Computed values

[HSEsol] orthorhombic ordered In0.8Al0.2P0.2As0.8 (Imm2, No. 44), +2% uniaxial strain along [100]: theoretical lowest direct bandgap = 0.934 eV, strain-induced change in total energy = 2.928 meV atom⁻¹, uniaxial stress (+ tensile, − compressive) = 1.791 GPa